Simulation summary

Task: estimate the r²SCAN result for Cs$_{2}$Al$_{2}$As$_{2}$O$_{7}$ (space group Imm2).
Answer: elastic stiffness constant C$_{11}$ 137 GPa, elastic stiffness constant C$_{12}$ 26.8 GPa, elastic stiffness constant C$_{13}$ 40.5 GPa, elastic stiffness constant C$_{22}$ 59.8 GPa, elastic stiffness constant C$_{23}$ 41.7 GPa and elastic stiffness constant C$_{33}$ 68.1 GPa

Q: What does r²SCAN give for SrLaInO4 (space group Pca21)?
A: The elastic stiffness constant C$_{11}$ is 190 GPa, the elastic stiffness constant C$_{12}$ is 92.3 GPa, the elastic stiffness constant C$_{13}$ is 107 GPa, the elastic stiffness constant C$_{22}$ is 150 GPa, the elastic stiffness constant C$_{23}$ is 89.7 GPa and the elastic stiffness constant C$_{33}$ is 167 GPa.

Task: estimate the r²SCAN result for ordered LiTa$_{0.25}$Nb$_{0.75}$O$_{3}$ (space group R3).
Answer: elastic stiffness constant C$_{11}$ 214 GPa, elastic stiffness constant C$_{12}$ 61.5 GPa, elastic stiffness constant C$_{13}$ 72.8 GPa, elastic stiffness constant C$_{33}$ 252 GPa, elastic stiffness constant C$_{44}$ 65.9 GPa and elastic stiffness constant C$_{14}$ -8.4 GPa

Task: estimate the r²SCAN result for Ba7Cl2F12 (space group P-6).
Answer: elastic stiffness constant C$_{11}$ 93.6 GPa, elastic stiffness constant C$_{12}$ 45.6 GPa, elastic stiffness constant C$_{13}$ 39.5 GPa, elastic stiffness constant C$_{33}$ 89.4 GPa and elastic stiffness constant C$_{44}$ 24.7 GPa

Task: estimate the r²SCAN result for Cu$_{2}$MgSiSe$_{3}$S (space group Cm).
Answer: elastic stiffness constant C$_{46}$ -0.5 GPa

Task: estimate the r²SCAN result for half-Heusler ZrCoSb (space group F-43m).
Answer: elastic stiffness constant C$_{11}$ 294 GPa, elastic stiffness constant C$_{12}$ 72.8 GPa and elastic stiffness constant C$_{44}$ 73.0 GPa

Q: What does r²SCAN give for Bi2ZnB2O7 (space group Pba2)?
A: The elastic stiffness constant C$_{44}$ is 58.8 GPa, the elastic stiffness constant C$_{55}$ is 57.8 GPa and the elastic stiffness constant C$_{66}$ is 48.6 GPa.

Q: What does r²SCAN+rVV10 and r²SCAN give for Zn2SiTe4 (space group I-42m)?
A: The elastic stiffness constant C$_{11}$ is 56.0 GPa, the elastic stiffness constant C$_{12}$ is 17.8 GPa, the elastic stiffness constant C$_{13}$ is 31.5 GPa, the elastic stiffness constant C$_{33}$ is 52.1 GPa, the elastic stiffness constant C$_{44}$ is 32.1 GPa and the elastic stiffness constant C$_{66}$ is 21.9 GPa.

Task: estimate the r²SCAN result for BaAg$_{2}$SiS$_{4}$ (space group I222).
Answer: elastic stiffness constant C$_{44}$ 19.3 GPa, elastic stiffness constant C$_{55}$ 19.8 GPa and elastic stiffness constant C$_{66}$ 26.7 GPa

Task: estimate the r²SCAN+rVV10 and r²SCAN result for Sr2MgP2 (space group Cmc21).
Answer: elastic stiffness constant C$_{44}$ 29.5 GPa, elastic stiffness constant C$_{55}$ 40.4 GPa and elastic stiffness constant C$_{66}$ 36.7 GPa

Q: What does r²SCAN+U and HSE06 give for HfV$_{2}$O$_{6}$ (space group Cm)?
A: The elastic stiffness constant C$_{44}$ is 91.6 GPa, the elastic stiffness constant C$_{55}$ is 96.9 GPa, the elastic stiffness constant C$_{66}$ is 48.2 GPa, the elastic stiffness constant C$_{15}$ is 2.9 GPa, the elastic stiffness constant C$_{25}$ is -24.2 GPa and the elastic stiffness constant C$_{35}$ is -46.1 GPa.

Q: What does r²SCAN+rVV10 and r²SCAN give for TlSmP$_{2}$Se$_{6}$ (space group P2$_{1}$)?
A: The elastic stiffness constant C$_{44}$ is 21.3 GPa, the elastic stiffness constant C$_{55}$ is 14.2 GPa, the elastic stiffness constant C$_{66}$ is 17.7 GPa, the elastic stiffness constant C$_{15}$ is 1.2 GPa, the elastic stiffness constant C$_{25}$ is 2.0 GPa and the elastic stiffness constant C$_{35}$ is 1.9 GPa.

Q: What does r²SCAN+rVV10 and r²SCAN give for Cd$_{2}$ZnTe$_{2}$Se (space group Cmc2$_{1}$)?
A: The elastic stiffness constant C$_{44}$ is 14.0 GPa, the elastic stiffness constant C$_{55}$ is 14.0 GPa and the elastic stiffness constant C$_{66}$ is 15.9 GPa.

Task: estimate the r²SCAN result for Sm$_{3}$WO$_{6}$(BO$_{3}$) (space group P6$_{3}$).
Answer: elastic stiffness constant C$_{11}$ 231 GPa, elastic stiffness constant C$_{12}$ 99.6 GPa, elastic stiffness constant C$_{13}$ 92.2 GPa, elastic stiffness constant C$_{33}$ 230 GPa and elastic stiffness constant C$_{44}$ 58.8 GPa

Q: What does r²SCAN give for CsCa(CO$_{3}$)F (space group P$\bar{6}$2m)?
A: The elastic stiffness constant C$_{11}$ is 99.9 GPa, the elastic stiffness constant C$_{12}$ is 38.1 GPa, the elastic stiffness constant C$_{13}$ is 30.0 GPa, the elastic stiffness constant C$_{33}$ is 95.1 GPa and the elastic stiffness constant C$_{44}$ is 22.7 GPa.

Task: estimate the r²SCAN+rVV10 and r²SCAN result for HgCd$_{2}$Te$_{3}$ (space group Cmc2$_{1}$).
Answer: elastic stiffness constant C$_{44}$ 10.9 GPa, elastic stiffness constant C$_{55}$ 10.8 GPa and elastic stiffness constant C$_{66}$ 12.0 GPa

Task: estimate the r²SCAN result for Y$_{2}$AgBiO$_{6}$ (space group R3).
Answer: elastic stiffness constant C$_{11}$ 191 GPa, elastic stiffness constant C$_{12}$ 113 GPa, elastic stiffness constant C$_{13}$ 61.3 GPa, elastic stiffness constant C$_{33}$ 110 GPa, elastic stiffness constant C$_{44}$ 37.6 GPa and elastic stiffness constant C$_{14}$ -1.1 GPa

Task: estimate the r²SCAN result for Pb$_{2}$(BO$_{3}$)Br (space group P321).
Answer: elastic stiffness constant C$_{11}$ 71.5 GPa, elastic stiffness constant C$_{12}$ 41.9 GPa, elastic stiffness constant C$_{13}$ 15.5 GPa, elastic stiffness constant C$_{33}$ 37.3 GPa, elastic stiffness constant C$_{44}$ 13.2 GPa and elastic stiffness constant C$_{14}$ -0.1 GPa

Q: What does r²SCAN+U and HSE06 give for YMn3(BO3)4 (space group R3, no. 146)?
A: The elastic stiffness constant C$_{11}$ is 298 GPa, the elastic stiffness constant C$_{12}$ is 154 GPa, the elastic stiffness constant C$_{13}$ is 111 GPa, the elastic stiffness constant C$_{33}$ is 194 GPa, the elastic stiffness constant C$_{44}$ is 48.7 GPa and the elastic stiffness constant C$_{14}$ is 3.6 GPa.

Q: What does r²SCAN and HSE06 give for CsVP$_{2}$S$_{7}$ (space group C2)?
A: The elastic stiffness constant C$_{46}$ is -0.6 GPa.

Q: What does r²SCAN+rVV10 and r²SCAN give for NbOBr$_{2}$ (space group C2)?
A: The elastic stiffness constant C$_{44}$ is 23.5 GPa, the elastic stiffness constant C$_{55}$ is 18.3 GPa, the elastic stiffness constant C$_{66}$ is 12.7 GPa, the elastic stiffness constant C$_{15}$ is -3.9 GPa, the elastic stiffness constant C$_{25}$ is -0.8 GPa and the elastic stiffness constant C$_{35}$ is -15.6 GPa.

Q: What does r²SCAN+U and PBEsol+U give for GeV4S8 (space group F-43m)?
A: The elastic stiffness constant C$_{44}$ is 45.5 GPa, the elastic stiffness constant C$_{55}$ is 44.8 GPa, the elastic stiffness constant C$_{66}$ is 51.2 GPa, the elastic stiffness constant C$_{15}$ is -1.2 GPa, the elastic stiffness constant C$_{25}$ is 0.9 GPa and the elastic stiffness constant C$_{35}$ is -1.2 GPa.

Task: estimate the r²SCAN result for luzonite-type In$_{0.25}$Ga$_{0.75}$P (space group P$\bar{4}$3m).
Answer: elastic stiffness constant C$_{11}$ 128 GPa, elastic stiffness constant C$_{12}$ 58.9 GPa and elastic stiffness constant C$_{44}$ 63.2 GPa

Q: What does r²SCAN+rVV10 and r²SCAN give for K$_{2}$ZnBr$_{4}$ (space group P2$_{1}$)?
A: The elastic stiffness constant C$_{44}$ is 7.0 GPa, the elastic stiffness constant C$_{55}$ is 9.3 GPa, the elastic stiffness constant C$_{66}$ is 4.8 GPa, the elastic stiffness constant C$_{15}$ is -5.8 GPa, the elastic stiffness constant C$_{25}$ is 0.3 GPa and the elastic stiffness constant C$_{35}$ is 4.5 GPa.

Q: What does r²SCAN+rVV10 and r²SCAN give for ordered Hg$_{0.5}$Cd$_{0.5}$S (space group R3m)?
A: The elastic stiffness constant C$_{11}$ is 87.9 GPa, the elastic stiffness constant C$_{12}$ is 53.5 GPa, the elastic stiffness constant C$_{13}$ is 47.5 GPa, the elastic stiffness constant C$_{33}$ is 91.5 GPa, the elastic stiffness constant C$_{44}$ is 12.3 GPa and the elastic stiffness constant C$_{14}$ is -6.8 GPa.

Task: estimate the r²SCAN+rVV10 and r²SCAN result for Ag$_{2}$IF·H$_{2}$O (space group P2$_{1}$).
Answer: elastic stiffness constant C$_{11}$ 43.4 GPa, elastic stiffness constant C$_{12}$ 35.6 GPa, elastic stiffness constant C$_{13}$ 26.5 GPa, elastic stiffness constant C$_{22}$ 68.8 GPa, elastic stiffness constant C$_{23}$ 33.2 GPa and elastic stiffness constant C$_{33}$ 45.6 GPa

Q: What does r²SCAN give for SrLaGaO$_{4}$ (space group I4mm)?
A: The elastic stiffness constant C$_{11}$ is 251 GPa, the elastic stiffness constant C$_{12}$ is 84.9 GPa, the elastic stiffness constant C$_{13}$ is 121 GPa, the elastic stiffness constant C$_{33}$ is 249 GPa, the elastic stiffness constant C$_{44}$ is 85.9 GPa and the elastic stiffness constant C$_{66}$ is 87.8 GPa.

Task: estimate the r²SCAN+U and HSE06 result for Fe6OF11 (space group Cm).
Answer: elastic stiffness constant C$_{11}$ 175 GPa, elastic stiffness constant C$_{12}$ 67.0 GPa, elastic stiffness constant C$_{13}$ 110 GPa, elastic stiffness constant C$_{22}$ 195 GPa, elastic stiffness constant C$_{23}$ 64.8 GPa and elastic stiffness constant C$_{33}$ 179 GPa

Task: estimate the r²SCAN+rVV10 and r²SCAN result for CuGaGeTe4 (space group I-4).
Answer: elastic stiffness constant C$_{11}$ 60.9 GPa, elastic stiffness constant C$_{12}$ 30.0 GPa, elastic stiffness constant C$_{13}$ 28.6 GPa, elastic stiffness constant C$_{33}$ 60.3 GPa, elastic stiffness constant C$_{44}$ 30.6 GPa and elastic stiffness constant C$_{66}$ 34.8 GPa

Task: estimate the r²SCAN+rVV10 and r²SCAN result for BaHgGeSe$_{4}$ (space group Ama2).
Answer: elastic stiffness constant C$_{44}$ 22.1 GPa, elastic stiffness constant C$_{55}$ 11.2 GPa and elastic stiffness constant C$_{66}$ 11.2 GPa

Q: What does r²SCAN+rVV10 and r²SCAN give for MgInGaTe$_{4}$ (space group I$\bar{4}$)?
A: The elastic stiffness constant C$_{16}$ is 1.4 GPa.

Task: estimate the r²SCAN+rVV10 and r²SCAN result for ordered Cd$_{0.5}$Zn$_{0.5}$Se (space group Pmn2$_{1}$).
Answer: elastic stiffness constant C$_{44}$ 17.7 GPa, elastic stiffness constant C$_{55}$ 16.7 GPa and elastic stiffness constant C$_{66}$ 19.0 GPa